## PbHf0.75Ti0.25O3/LaSc0.75Y0.25O3 on PbHf0.75Ti0.25O3(001)
a dielectric-dependent hybrid with spin–orbit coupling results
hole barrier from the first layer into the second: 0.806 eV
computed first layer's gap: 3.374 eV
computed second layer's gap: 6.301 eV

## gold(111) on an orthorhombic perovskite-structured sodium tantalate (120) substrate
r2SCAN+rVV10 results
spacing: 2.24 Å